Computed values

When Sn on Ni's site in NiSi2 [Fm-3m] is calculated with RPBE (remark: not checked against measurements), the relaxation volume is 28.1 Å³, the slope of the formation energy with tensile biaxial strain in the (001) plane is -141 meV/% and the slope of the formation energy with tensile strain under uniaxial stress along [100] is -41 meV/%.

When the reaction Ru(PhEt)(Et-chd·H)* + H2 → RuH(PhEt)* + Et-chd·H2 on amorphous Al2O3 with 7.2 OH sites per square nanometer on which Ru(PhEt)(Et-chd) has chemisorbed by Ru-O bond formation and H transfer from surface O-H to the Et-chd ligand (1.11 nm² surface unit cell, gas-phase pressure of 10 Pa) is calculated with transition-state theory on optB88-vdW//r2SCAN+rVV10 (remark: not checked against measurements; a higher saddle may lie on the way; a lower path may exist; its electronic state is in doubt; one patch of a glass that a learned potential made; the slab has a lower form; with estimated vibrations), the log10 of the rate constant of the reaction from the adsorbed state in s⁻¹ (250 °C) is -2.0.

We ran HSE06 on r2SCAN geometries on an O atom (bonded to 2 In and 2 Zn; 3.12 Å from the defect) at an O vacancy (charge +2; the missing O was bonded to 3 In and 1 Zn; nearest metals Zn at 1.7 Å, In at 2.6 Å, In at 2.7 Å, In at 2.8 Å and Zn at 3.2 Å) in In-Zn-O in the amorphous phase (In:Zn at. ratio 1:3) (remark: such values missed their lab check; a learned potential made the glass; includes a lasting rearrangement of the glass) and found that its quadrupole coupling C_Q of ¹⁷O is 1.91 MHz.

When Hf0.5Zr0.5O2:Ge (Pca2₁, Ge on 3.12% of cation sites) (fully relaxed, single Zr16Hf15GeO64 SQS) is calculated with r2SCAN (remark: not checked against measurements), the lattice constant a is 5.279 Å, the lattice constant b is 5.041 Å and the lattice constant c is 5.073 Å.

We ran CCSD(T)//ωB97X-D3(BJ) on the vapor-phase oxidative addition (OA) step RhCl(PF3) + SiH2Cl2 → RhH(SiHCl2)Cl(PF3) (remark: the same calculation in ωB97M-V missed its lab check on transition metals' reaction enthalpies) and found that its reaction enthalpy at 298 K is -208.3 kJ/mol.

When the reaction N-H* + Hf(NMe2)4 → N-Hf(NMe2)3* + HNMe2 (Hf(NMe2)4 = tetrakis(dimethylamido)hafnium) at a full inhibitor layer of trichloro(propyl)silane (bound by Si(nPr)Cl3 + H* → SiC3H7Cl2* + HCl; 2.6 per nm²) on amorphous Si3N4 with 4.3 NH2 and 4.3 NH per nm² (1.16 nm² cell) is calculated with rev-vdW-DF2//r2SCAN+rVV10 (remark: not checked against measurements; its edge-sharing tetrahedra may be unusually reactive; one patch of a glass that a learned potential made; the slab has a lower form), the reaction energy (from the separated reactants to the adsorbed products) is 1.34 eV.

When the reaction HfCl4 → HfCl3* + Cl* (dissociative adsorption) on Pt(111) clean surface (in-plane supercell area 1.07 nm²) is calculated with rev-vdW-DF2//r2SCAN+rVV10 (remark: not checked against measurements; its electronic state is in doubt), the adsorption energy before reaction (negative if bound) is -1.53 eV and the reaction energy (from the separated reactants to the product) is -1.45 eV.

When a parallel bilayer of BN in Ab Bc stacking (at -2% biaxial strain, sites lettered from the bottom, anions in capitals) is calculated with r2SCAN+rVV10 (remark: not checked against measurements), the interlayer spacing between the facing atomic planes is 3.287 Å, the electrostatic potential step (vacuum above minus below) is 104.2 mV, the interlayer shear mode of rigid layers is 35.4 cm-1, the interlayer breathing mode of rigid layers is 87.9 cm-1, the mean electrostatic potential at the upper layer's atoms minus the lower's is 102.0 mV and the electron transfer from the lower layer to the upper is -2.74 ×10¹² cm⁻².

When a Ge vacancy (V_Ge) in alpha-germanium (net magnetization 2 μB (q = -2), 1 μB (q = -3)) is calculated with HISS (remark: the spin is unsure), the mass-weighted displacement ΔQ between the charge states (-2/-3) is 2.75 amu^½ Å and the largest displacement of an atom between the charge states (-2/-3) is 0.13 Å.

When the reaction [C2H3O2]* + Ru(C6H6)(chd) → [C2H3O2]Ru(C6H6)* + chd (Ru(C6H6)(chd) = (benzene)(1,3-cyclohexadiene)ruthenium) at a full inhibitor layer of acetic acid (bound by AcOH → C2H3O2* + ½ H2; 7.6 per nm²) on bare Ru(0001) surface (1.57 nm² surface unit cell, gas-phase pressure of 10 Pa) is calculated with transition-state theory on r2SCAN+rVV10 (remark: not checked against measurements; from a constrained structure, not a true saddle; the true top may be higher; with estimated vibrations), the Arrhenius activation energy of the reaction from the adsorbed state (250 °C) is 2.92 eV, the log10 of the prefactor of the reaction from the adsorbed state in s⁻¹ (250 °C) is 12.9, the log10 of the rate constant of the reaction from the adsorbed state in s⁻¹ (250 °C) is -15.2 and the log10 of the reaction probability per collision (250 °C) is -30.6.

We ran binary-encounter-Bethe (BEB) theory on Hartree-Fock orbitals with an ωB97M-V threshold on gaseous SiH2(NHtBu) (name: (tert-butylamido)dihydridosilicon) (remark: not checked against measurements) and found that its electron-impact ionization rate coefficient (Maxwellian electrons, kT = 2 eV) is 7.2e-16 m³/s, its electron-impact ionization rate coefficient (Maxwellian electrons, kT = 3 eV) is 4.2e-15 m³/s, its electron-impact ionization rate coefficient (Maxwellian electrons, kT = 5 eV) is 2.3e-14 m³/s and its electron-impact ionization rate coefficient (Maxwellian electrons, kT = 10 eV) is 1.2e-13 m³/s.

When an isolated pair of neutral H and Ne atoms (lowest electronic state found) is calculated with scalar-relativistic r2SCAN, the highest occupied orbital energy (2 Å apart) is -7.66 eV, the highest occupied orbital energy (2.2 Å apart) is -7.83 eV and the highest occupied orbital energy (2.4 Å apart) is -7.93 eV.

When wurtzite AlN alloyed with Lu at 16.7% of the cation sites ((0001) film, -1% biaxial strain, one Al40Lu8N48 SQS, lowest-barrier unconstrained switching path found, 48 f.u.) is calculated with r2SCAN (remark: not checked against measurements), the switching barrier is 69.3 meV per formula unit.

We ran B2GP-PLYP-D3(BJ)//ωB97X-D3(BJ) on the gas-phase ion-pair formation e⁻ + Ir(MeCp)(chd) → Ir(chd)⁺ + MeCp⁻ + e⁻ (chd: 1,3-cyclohexadiene) (remark: not checked against measurements) and found that its thermochemical threshold energy at 0 K is 10.04 eV.

When a substitutional Cr dopant (Cr_Si) in c-silicon (charge q = 0, 2S = 2, n_def = 1×10²⁰ cm⁻³) is calculated with r2SCAN + T-matrix and Boltzmann transport (remark: this method missed its lab check; leaves out scattering by the defect's spin or reorientation), the mean phonon-defect scattering rate from the force-constant change alone (1 THz) is 0.15 ns⁻¹, the mean phonon-defect scattering rate from the force-constant change alone (1.5 THz) is 0.81 ns⁻¹, the mean phonon-defect scattering rate from the force-constant change alone (2 THz) is 3.0 ns⁻¹, the mean phonon-defect scattering rate from the force-constant change alone (3 THz) is 53 ns⁻¹, the mean phonon-defect scattering rate from the force-constant change alone (4 THz) is 160 ns⁻¹ and the mean phonon-defect scattering rate from the force-constant change alone (6 THz) is 100 ns⁻¹.

We ran r2SCAN on substitutional N at the O site in low-density amorphous InGaZnO4 (ρ = 5.24 g/cm³) (O site originally coordinated by two Zn at 2.02 and 2.04 Å and two In at 2.22 and 2.23 Å) (remark: a learned potential made the glass; not checked against measurements, and a related check on crystals missed; one site in one model; includes a lasting rearrangement of the glass) and found that its transition level above valence band (+1/-1) is 0.76 eV.

When the fcc Cu(111) / D022 Al3Nb(112) junction (listed from the bottom up, matched at 15:3 surface cells, strained by up to 2.1%, each crystal's close-packed rows turned from the last one's by 11°) is calculated with r2SCAN + Landauer transport (remark: this method missed its lab check on sharp joins of pure metals; an idealized interface; sensitive to the cell, as the crystal has few channels), the specific resistance is 7.10 fΩ m², the mean electron reflection probability (incident from the lower Cu) is 92.9 %, the mean electron reflection probability (incident from the upper Al3Nb) is 20.0 % and the Landauer conductance per area is 0.07942 ×10¹⁵ S/m².

When cyclo-CH2CH2CH2CH2CH2CH adsorbed on Mo(110) is calculated with r2SCAN+rVV10//rev-vdW-DF2 (remark: the same calculation in rev-vdW-DF2 missed its lab check), the formation energy (against CH4(g) and H2(g)) is 3.97 eV.

We ran r2SCAN with HSE06 band edges on the Cr interstitial (Cr_i) in wurtzite gallium(III) nitride (remark: a lower state may be missing; an unsure finite-size correction; such peaks were too low in GaN) and found that its emission peak if radiative (hole capture at charge +2) is 0.94 eV.

We ran rev-vdW-DF2 on the dissociation of adsorbed CH3C(O)CHC(O)O into adsorbed CH3C(O)CHCO and O on Cu(111) (remark: not checked against measurements) and found that its reaction energy (each species adsorbed separately) is 0.88 eV.

When the reaction C2H5* → H* + C2H4(g) (β-hydride elimination; the group's β H atom goes to a surface Ga atom that is two bonds from its site) at the two atoms of one dimer (Ga-C2H5 and bare As) on otherwise clean GaAs(001)-c(4×4)α (mid-block dimer, 1.28 nm² periodic cell) is calculated with transition-state theory on RPBE//r2SCAN+rVV10 (remark: not checked against measurements; a lower path may exist; the products lie above the transition state), the log10 of the rate constant of crossing the barrier in s⁻¹ (400 °C) is 1.5, the log10 of the rate constant of crossing the barrier in s⁻¹ (550 °C) is 3.6 and the log10 of the rate constant of crossing the barrier in s⁻¹ (700 °C) is 5.1.

When Fe on Si's site in α-quartz SiO2 [P3221] (in its lowest form at each charge) is calculated with r2SCAN (remark: the supercell may bias an open shell's anisotropy; not checked against measurements), the slope of the formation energy with tensile biaxial strain in the (001) plane (charge 0) is -20 meV/%, the slope of the formation energy with tensile strain under uniaxial stress along [100] (charge 0, minimum over orientations) is -14 meV/% and the slope of the formation energy with tensile strain under uniaxial stress along [100] (charge 0, maximum over orientations) is 4 meV/%.

When HfO2 (Pca2₁) ((001)-oriented film, -2% biaxial strain) is calculated with r2SCAN+rVV10, the mean Bader charge of Hf is 2.73 e and the mean Bader charge of O is -1.36 e.

We ran r2SCAN+rVV10//rev-vdW-DF2 on solid Sn(C8H15N2)2 (C8H15N2 has SMILES CC(C)(C)N=C1CCC[N-]1) (molecular crystal, space group P21/c, 4 formula units per primitive cell) (remark: the same calculation in rev-vdW-DF2 missed its lab check on differences between like compounds) and found that its static sublimation energy (no vibrations) is 132.1 kJ/mol and its sublimation enthalpy at 298 K (estimated as the static energy minus 2RT) is 127.2 kJ/mol.